Computed values

We ran PBEsol on sodium silver titanium selenide (NaAg3TiSe4) in P-43m and found that its enthalpy of formation is -0.62 eV/atom.
We ran r²SCAN+SOC on Y4SiGeS2 in I-4m2 and found that its volume is 23.4 Å3/atom.
When Cr4Ti4C3N in I4mm is calculated with r2SCAN, the density of states within about 0.4 eV of the Fermi energy is 0.386 states/eV per atom.
We ran SCAN on GaBAs2 in P3m1 and found that its volume is 17.9 Å3/atom.
When MgCd7Te8 in P3m1 is calculated with rSCAN, the theoretical min. direct gap is 1.351 eV.
When CdSe in Fm-3m (+2% biaxial strain in the (001) plane, other dimensions held) is calculated with HSE12 (remark: doubtful), the theoretical min. direct gap is 1.991 eV. In experiments on unstrained CdSe (hexagonal, P63mc), the band gap is 1.8 eV.
We ran r2SCAN on the Pt-Cu-Al compound Pt2CuAl in I4/mmm and found that its enthalpy of formation is -0.76 eV/atom.
When AlIn4P4As in Imm2 is calculated with HSE06, the volume is 25.1 Å3/atom.